Simulation summary

1. Rb2LaReN4 (I-4, No. 82): DFT (r2SCAN) formation energy from the elements -0.75 eV per atom
2. Ti4Ni3Pt3 (Amm2, No. 38), 1/1 superlattice: MACE-MPA-0 (machine-learned potential) formation energy from the elements -0.65 eV per atom